the gas-phase dissociative ionization e⁻ + GeCl(NMe2)2 → GeCl(NMe2)⁺ + NMe2 + 2 e⁻ by ωB97M-V//ωB97X-D3(BJ) (remark: not checked against measurements) -> thermodynamic threshold (T = 0 K) 9.19 eV
cyclo[C(CH2CH3)(O)CHCHCHCH]* → EtCp* + O* on Ir(211) by rev-vdW-DF2 -> length of the breaking C-O bond in the transition state 1.91 Å, absolute value of the transition-state imaginary frequency, frozen slab 276 cm-1, Bader charge on the adsorbate in the transition state (net) -0.66 e, zero-point energy contribution to the forward activation barrier -0.06 eV